{"compound": "AlP", "space_group": "P2/m", "system": "neutral Al vacancy", "method": "DFT-r2SCAN", "change in total cell magnetization due to one vacancy [Bohr magnetons]": 1}
{"compound": "(110)-oriented CuGe2N3 surface", "space_group": "Cmc2_1", "method": "PET-MAD", "E_ads(NH3, molecular) (MLIP energies and geometries) [eV]": -1.62}
{"compound": "Si3Te2O12", "space_group": "R-3", "method": "DFT-r2SCAN", "STH binding energy [eV]": 0.81, "separation between the STH level and the top of the valence band [eV]": 2.18, "depth of the small hole polaron state localised on oxygen [eV]": 2.18}
{"compound": "Hf4Cu3K5O12", "space_group": "P-62m", "method": "the study of doping limits (r2SCAN, against HSE06's band edges)", "n-type Fermi-level limit below EC [eV]": 2.66}